compound	space group	functional	result
ScIr2Si2	P21/c	r2SCAN meta-GGA	ΔEf -1.0 eV/atom
rhombohedral Eu2BN2Br	#166	r2SCAN+U, with Eu²⁺ and U = 5 eV	bottom of the unoccupied 4f states (r2SCAN+U) 11.2 eV; uppermost filled 4f level position calculated with r2SCAN + Hubbard U 1.0 eV
monoclinic LiAgF4	#14	r2SCAN meta-GGA	magnetization M 0.0 Bohr magnetons per atom
cubic CsInBr3	#225	HSE06 hybrid DFT	calculated minimum direct band gap 1.82 eV